{"compound": "product complex (PC) for the ligand exchange InF₃(g) + Ga(CH₃)₃(g) → In(CH₃)F₂(g) + Ga(CH₃)₂F(g)", "system": "singlet", "method": "ωB97X-D3(BJ)", "In–F distance (bond broken in the reaction) [Å]": 2.11, "Mayer bond order of the In–F bond broken in the reaction": 0.39, "Ga–C distance (bond broken in the reaction) [Å]": 4.76, "Mayer bond order of the Ga–C bond broken in the reaction": 0.00, "r(In–C) for the bond made in the reaction [Å]": 2.11, "Mayer bond index of the In-C bond that the reaction creates": 1.12}
{"compound": "entrance-channel complex of the gas-phase InF₃ + SiHCl₃ → In(SiCl₃)F₂ + HF silylation", "system": "singlet", "method": "ωB97X-D3(BJ)", "In–F distance (bond broken in the reaction) [Å]": 1.95, "Mayer bond order of the In–F bond broken in the reaction": 0.76, "H–Si distance (bond broken in the reaction) [Å]": 1.46, "Mayer bond order of the H–Si bond broken in the reaction": 0.95, "r(In–Si) for the bond made in the reaction [Å]": 3.56, "Mayer bond index of the In-Si bond that the reaction creates": 0.00}